Relaxed structures from a DFT study of the reaction SiH2Cl2 → SiH2Cl* + Cl* (dissociative adsorption) on bare α-Al2O3(0001)

They can include metastable forms, forms that only their symmetry keeps from distorting, and reference structures, such as a clean host or a free molecule. Many lattices were held, and may come from another functional. Learned potentials proposed many of the starting structures, and made any amorphous part.

A slab (56 Al, 2 Cl, 2 H, 84 O and 1 Si atoms), relaxed in r2SCAN+rVV10 with the first 35 atoms held:
145
Lattice="12.5758 0 0 -6.2879 10.891 0 0 0 25" pbc="T T F"
Al 0.001 0 6
Al 8.085 1.556 6
Al 3.594 3.112 6
Al -0.897 4.668 6
Al 7.187 6.224 6
Al 2.696 7.78 6
Al -1.796 9.335 6
O 11.002 0.59 6.137
O 1.299 1.069 6.137
O 3.871 1.453 6.137
O 6.511 2.146 6.137
O 9.383 2.625 6.137
O -0.621 3.009 6.137
O 2.019 3.702 6.137
O 4.892 4.181 6.137
O 7.464 4.565 6.137
O -2.472 5.258 6.137
O 0.401 5.737 6.137
O 2.972 6.121 6.137
O 5.612 6.814 6.137
O -4.091 7.293 6.137
O -1.519 7.677 6.137
O 1.121 8.369 6.137
O 3.994 8.848 6.137
O 6.565 9.233 6.137
O -3.37 9.925 6.137
O -0.498 10.404 6.137
O 2.074 10.789 6.137
Al 5.391 1.038 7.002
Al 0.899 2.594 7.002
Al 8.984 4.149 7.002
Al 4.492 5.705 7.002
Al 0.001 7.261 7.002
Al -4.491 8.817 7.002
Al 3.594 10.373 7.002
Al 2.693 0.519 7.28
Al 10.782 2.075 7.281
Al 6.29 3.633 7.28
Al 1.797 5.186 7.282
Al -2.695 6.742 7.283
Al 5.392 8.298 7.281
Al 0.9 9.852 7.28
O 4.283 0.064 8.277
O 6.792 0.564 8.281
O 9.595 0.932 8.276
O -0.212 1.62 8.275
O 2.308 2.118 8.282
O 5.103 2.49 8.281
O 7.864 3.168 8.287
O 10.379 3.673 8.278
O 0.614 4.047 8.28
O 3.381 4.737 8.276
O 5.894 5.23 8.279
O 8.695 5.595 8.277
O -1.112 6.287 8.285
O 1.399 6.786 8.283
O 4.204 7.158 8.282
O 6.972 7.841 8.279
O -3.089 8.336 8.277
O -0.289 8.718 8.288
O 2.48 9.397 8.28
O 4.993 9.895 8.274
O -4.775 10.265 8.271
Al 8.095 1.549 9.181
Al 3.593 3.127 9.176
Al -0.9 4.663 9.177
Al 7.191 6.224 9.176
Al 2.695 7.78 9.178
Al -1.808 9.334 9.178
Al -6.282 10.889 9.163
Al 5.391 1.039 9.539
Al 0.9 2.594 9.595
Al 8.982 4.151 9.579
Al 4.494 5.713 9.578
Al -0.001 7.259 9.581
Al -4.493 8.812 9.596
Al 3.6 10.37 9.574
O 1.121 0.959 10.447
O 8.383 0.104 10.47
O 11.175 0.476 10.464
O 3.907 1.65 10.49
O 6.655 2.015 10.505
O 9.192 2.529 10.475
O -0.619 3.226 10.457
O 2.208 3.591 10.465
O 4.705 4.099 10.473
O 7.474 4.77 10.479
O -2.304 5.144 10.482
O 0.216 5.642 10.486
O 2.985 6.329 10.48
O 5.788 6.704 10.478
O 8.301 7.184 10.463
O -1.509 7.89 10.483
O 1.292 8.255 10.48
O 3.81 8.757 10.479
O 6.57 9.446 10.462
O -3.187 9.814 10.454
O -0.681 10.344 10.5
Al 2.681 0.513 11.451
Al 10.796 2.076 11.462
Al 6.286 3.65 11.486
Al 1.793 5.172 11.484
Al -2.707 6.749 11.482
Al 5.406 8.306 11.474
Al 0.91 9.85 11.486
Al 0.012 0.002 11.73
Al 8.104 1.555 11.768
Al 3.58 3.12 11.76
Al -0.89 4.657 11.758
Al 7.194 6.243 11.755
Al 2.7 7.772 11.756
Al -1.821 9.327 11.763
Al 5.41 1.046 12.417
O 6.982 0.44 12.606
O 9.624 1.14 12.618
O -0.39 1.529 12.573
O 2.457 2.002 12.6
O 5.11 2.707 12.602
O 7.689 3.084 12.614
O -2.013 3.554 12.622
O 0.625 4.223 12.629
O 3.191 4.64 12.631
O 6.075 5.13 12.623
O 8.706 5.815 12.629
O -1.303 6.189 12.62
O 1.576 6.664 12.621
O 4.223 7.371 12.621
O 6.798 7.763 12.615
O -2.948 8.239 12.628
O -0.286 8.918 12.616
O 2.303 9.296 12.622
O 5.187 9.789 12.621
O -4.76 10.482 12.615
O -2.197 10.873 12.591
Al 8.988 4.154 12.729
Al 4.495 5.71 12.73
Al -0.001 7.259 12.726
Al 3.604 10.368 12.723
Al 0.894 2.572 12.946
Al -4.508 8.83 12.978
H 3.353 0.479 14.494
Cl 0.864 1.801 15.391
Cl -4.77 9.282 15.408
Si 2.334 0.327 15.53
H 2.722 0.397 16.949

A slab (56 Al, 2 Cl, 2 H, 84 O and 1 Si atoms), relaxed in r2SCAN+rVV10 with the first 35 atoms held:
145
Lattice="12.5758 0 0 -6.2879 10.891 0 0 0 25" pbc="T T F"
Al 0.001 0 6
Al 8.085 1.556 6
Al 3.594 3.112 6
Al -0.897 4.668 6
Al 7.187 6.224 6
Al 2.696 7.78 6
Al -1.796 9.335 6
O 11.002 0.59 6.137
O 1.299 1.069 6.137
O 3.871 1.453 6.137
O 6.511 2.146 6.137
O 9.383 2.625 6.137
O -0.621 3.009 6.137
O 2.019 3.702 6.137
O 4.892 4.181 6.137
O 7.464 4.565 6.137
O -2.472 5.258 6.137
O 0.401 5.737 6.137
O 2.972 6.121 6.137
O 5.612 6.814 6.137
O -4.091 7.293 6.137
O -1.519 7.677 6.137
O 1.121 8.369 6.137
O 3.994 8.848 6.137
O 6.565 9.233 6.137
O -3.37 9.925 6.137
O -0.498 10.404 6.137
O 2.074 10.789 6.137
Al 5.391 1.038 7.002
Al 0.899 2.594 7.002
Al 8.984 4.149 7.002
Al 4.492 5.705 7.002
Al 0.001 7.261 7.002
Al -4.491 8.817 7.002
Al 3.594 10.373 7.002
Al 2.7 0.52 7.282
Al 10.789 2.083 7.276
Al 6.283 3.637 7.281
Al 1.796 5.183 7.283
Al -2.695 6.741 7.286
Al 5.394 8.29 7.283
Al 0.89 9.851 7.279
O 4.29 0.056 8.281
O 6.815 0.549 8.298
O 9.578 0.929 8.281
O -0.232 1.592 8.289
O 2.299 2.109 8.276
O 5.109 2.482 8.278
O 7.867 3.187 8.275
O 10.372 3.667 8.273
O 0.611 4.041 8.261
O 3.385 4.742 8.273
O 5.886 5.239 8.274
O 8.692 5.602 8.278
O -1.112 6.29 8.271
O 1.396 6.784 8.274
O 4.196 7.183 8.299
O 6.97 7.843 8.281
O -3.09 8.334 8.284
O -0.286 8.713 8.281
O 2.482 9.4 8.292
O 4.997 9.912 8.287
O -4.76 10.256 8.267
Al 8.077 1.603 9.151
Al 3.597 3.119 9.178
Al -0.897 4.672 9.162
Al 7.181 6.221 9.182
Al 2.662 7.76 9.198
Al -1.797 9.325 9.185
Al -6.228 10.865 9.173
Al 3.591 10.376 9.465
Al 5.377 1.021 9.59
Al 0.915 2.593 9.608
Al 8.986 4.166 9.61
Al 4.489 5.713 9.596
Al -0.011 7.253 9.593
Al -4.483 8.8 9.598
O 1.068 0.941 10.447
O -0.623 3.234 10.393
O 2.218 3.605 10.428
O 3.875 1.651 10.469
O 6.7 2.011 10.451
O 9.196 2.484 10.471
O 4.712 4.087 10.468
O 7.456 4.773 10.46
O -2.287 5.154 10.453
O 0.214 5.64 10.465
O 2.98 6.357 10.482
O 5.787 6.71 10.485
O 8.299 7.182 10.486
O -1.516 7.88 10.484
O 1.289 8.249 10.476
O 3.809 8.856 10.543
O 6.571 9.444 10.464
O -3.198 9.811 10.48
O -0.672 10.298 10.493
O 8.476 0.062 10.62
O 11.023 0.45 10.591
Al 10.863 2.161 11.387
Al 2.664 0.538 11.495
Al 6.273 3.644 11.471
Al 1.768 5.14 11.491
Al -2.7 6.709 11.488
Al 5.428 8.292 11.526
Al 0.867 9.811 11.549
Al 8.024 1.586 11.73
Al -0.886 4.651 11.749
Al 0.01 0.027 11.816
Al 3.542 3.096 11.76
Al 7.2 6.2 11.768
Al 2.664 7.743 11.814
Al -1.819 9.323 11.762
Al 3.591 10.297 11.981
O 10.51 3.538 12.534
O 6.936 0.466 12.626
O -0.404 1.586 12.559
O 2.396 2.009 12.567
O 5.097 2.694 12.6
O 7.689 3.091 12.583
O 0.615 4.183 12.557
O 3.186 4.633 12.612
O 6.065 5.107 12.631
O 8.708 5.763 12.637
O -1.312 6.16 12.632
O 1.545 6.64 12.644
O 4.218 7.346 12.617
O 6.804 7.731 12.643
O -2.923 8.203 12.63
O 2.301 9.309 12.598
O 5.137 9.8 12.59
O -4.769 10.462 12.641
O -2.217 10.847 12.63
O -0.305 8.892 12.654
Al 5.35 1.039 12.797
O 9.556 1.071 12.791
Al 4.487 5.688 12.791
Al -0.025 7.231 12.824
Al -4.486 8.81 12.82
Al 8.981 4.128 13.029
Al 0.884 2.595 13.239
Si 9.716 1.171 14.44
H 11.08 0.946 14.907
H 8.653 0.375 15.064
Cl 9.236 3.147 15.185
Cl 0.83 2.585 15.377

A slab (56 Al, 2 Cl, 2 H, 84 O and 1 Si atoms), relaxed in r2SCAN+rVV10 with the first 35 atoms held:
145
Lattice="12.5758 0 0 -6.2879 10.891 0 0 0 25" pbc="T T F"
Al 0.001 0 6
Al 8.085 1.556 6
Al 3.594 3.112 6
Al -0.897 4.668 6
Al 7.187 6.224 6
Al 2.696 7.78 6
Al -1.796 9.335 6
O 11.002 0.59 6.137
O 1.299 1.069 6.137
O 3.871 1.453 6.137
O 6.511 2.146 6.137
O 9.383 2.625 6.137
O -0.621 3.009 6.137
O 2.019 3.702 6.137
O 4.892 4.181 6.137
O 7.464 4.565 6.137
O -2.472 5.258 6.137
O 0.401 5.737 6.137
O 2.972 6.121 6.137
O 5.612 6.814 6.137
O -4.091 7.293 6.137
O -1.519 7.677 6.137
O 1.121 8.369 6.137
O 3.994 8.848 6.137
O 6.565 9.233 6.137
O -3.37 9.925 6.137
O -0.498 10.404 6.137
O 2.074 10.788 6.137
Al 5.39 1.038 7.002
Al 0.899 2.594 7.002
Al 8.984 4.149 7.002
Al 4.492 5.705 7.002
Al 0.001 7.261 7.002
Al -4.49 8.817 7.002
Al 3.594 10.373 7.002
Al 2.697 0.515 7.279
Al 10.781 2.077 7.276
Al 6.286 3.632 7.281
Al 1.796 5.185 7.278
Al -2.696 6.744 7.284
Al 5.394 8.3 7.28
Al 0.895 9.852 7.282
O 4.285 0.061 8.284
O 6.793 0.549 8.283
O 9.589 0.924 8.275
O -0.212 1.621 8.269
O 2.303 2.116 8.277
O 5.1 2.486 8.28
O 7.871 3.174 8.277
O 10.381 3.666 8.284
O 0.618 4.052 8.266
O 3.377 4.728 8.284
O 5.884 5.228 8.275
O 8.696 5.595 8.271
O -1.107 6.298 8.274
O 1.407 6.786 8.288
O 4.198 7.147 8.27
O 6.965 7.836 8.278
O -3.088 8.339 8.284
O -0.287 8.713 8.292
O 2.47 9.411 8.29
O 4.986 9.896 8.277
O -4.77 10.271 8.268
Al 8.085 1.553 9.117
Al 2.701 7.789 9.142
Al 0.009 0.002 9.155
Al 3.597 3.105 9.187
Al -0.894 4.69 9.165
Al 7.191 6.214 9.171
Al -1.795 9.335 9.197
Al 5.366 1.018 9.591
Al 0.927 2.593 9.56
Al 8.976 4.165 9.616
Al 4.482 5.684 9.561
Al -0.013 7.268 9.596
Al -4.476 8.812 9.598
Al 3.587 10.363 9.627
O 6.661 2.044 10.433
O -0.581 3.245 10.409
O 7.438 4.772 10.439
O -2.282 5.152 10.445
O 3.798 8.705 10.438
O 6.558 9.462 10.405
O 11.155 0.503 10.454
O 1.086 0.984 10.474
O 3.86 1.656 10.481
O 9.2 2.454 10.453
O 2.191 3.585 10.47
O 4.698 4.089 10.491
O 0.208 5.649 10.479
O 2.998 6.304 10.518
O 5.734 6.686 10.488
O 8.279 7.175 10.452
O -1.516 7.884 10.504
O 1.292 8.273 10.482
O -3.182 9.822 10.462
O -0.665 10.321 10.52
O 8.403 0.12 10.571
Al 10.858 2.155 11.258
Al 5.442 8.325 11.333
Al 2.659 0.489 11.487
Al 6.299 3.651 11.493
Al 1.749 5.144 11.487
Al -2.744 6.727 11.511
Al 7.957 1.603 11.629
Al 0.955 9.852 11.583
Al 2.619 7.754 11.675
Al 3.571 3.083 11.771
Al -0.981 4.659 11.77
Al 7.216 6.201 11.767
Al -1.826 9.324 11.78
Al 6.221 10.87 11.753
O 10.449 3.461 12.499
O 5.123 9.739 12.529
O -0.527 1.51 12.581
O 2.415 1.989 12.622
O 5.117 2.671 12.607
O 7.743 3.063 12.567
O 0.557 4.205 12.604
O 3.167 4.624 12.619
O 6.047 5.12 12.613
Al 4.464 5.709 12.604
O 8.71 5.727 12.581
O -1.333 6.176 12.646
O 1.538 6.647 12.605
O 6.76 7.75 12.556
O -2.991 8.239 12.624
O -4.814 10.444 12.579
O -2.204 10.86 12.646
O 7.023 0.477 12.663
O 4.146 7.405 12.704
O -0.281 8.917 12.655
O 2.362 9.235 12.705
Al 5.405 1.015 12.802
Al 0.82 2.542 12.777
Al -0.034 7.245 12.789
Al -4.556 8.811 13.059
Al 8.98 4.123 13.233
Al 3.898 9.066 13.501
H 5.738 6.7 15.239
O 4.382 8.898 15.157
Cl 9.028 4.092 15.362
Cl -5.035 8.936 15.376
Si 5.588 8.064 15.782
H 5.622 8.131 17.249
